First-principles data

Task: estimate the r2SCAN+rVV10 with HSE06 band edges result for the rhombohedral KDyS2 (10-14)/SiC (110) (F-43m) interface (remark: 4f levels left out).
Answer: valence band offset ΔEv (positive if lower in SiC) -0.719 eV and conduction band offset ΔEc (positive if lower in SiC) 0.219 eV